DFT results

At the DFT (LDA) level, an antiparallel bilayer of MoSi2N4 in AbBcBbA AcCbCcA stacking (stacking notation starts at the bottom, capitals mark anions) (remark: not checked against measurements) shows an energy relative to AbBcBbA BaAcAaB stacking of 60.40 meV per unit cell and an interlayer spacing between the facing atomic planes of 3.592 Å.